According to r²SCAN+rVV10, PH₃ on the Si(100)-(2×1):F surface, one F on every dimer atom (associative (non-dissociative) adsorption at 0.85 nm⁻²) has a minimum nonbonded P(ads)···F(surf) distance of 2.98 angstrom and a maximum change in P–H bond length upon adsorption of -0.007 angstrom.